| formula | functional | remark | singlet–triplet splitting E(S) − E(T) [kJ mol⁻¹] |
|---|---|---|---|
| gaseous Mo(SiH3)CpCl2 | ωB97M-V//ωB97X-D3(BJ) | the singlet is spin-contaminated, so the true gap may be twice this | 12.9 |
| gaseous Mo(SiF2I)I3 | r2SCAN-D4//ωB97X-D3(BJ) | the singlet is spin-contaminated, so the true gap may be twice this | 63.4 |
| gaseous RhOCl(PF3)2 | PW6B95-D3(BJ)//ωB97X-D3(BJ) | the singlet is spin-contaminated, so the true gap may be twice this; a species has a lower, rearranged form | 29.1 |
| gaseous RuHCl4I | PW6B95-D3(BJ)//ωB97X-V | the singlet is spin-contaminated, so the true gap may be twice this; spin-contaminated; a species has a lower, rearranged form | 48.4 |